1. tetragonal Fe(OH)2Cl in P-421m, No. 113: r2SCAN energy gain of the FM state over the most stable alternative spin configuration -200 meV per magnetic atom
2. orthorhombic LBO in C2221, No. 20: r2SCAN ΔHf -2.37 eV atom⁻¹; vs expt.: Li2B6O10 (Pna21): formation enthalpy -1113.7 kcal/mol (polycrystal, 298 K, solution calorimetry)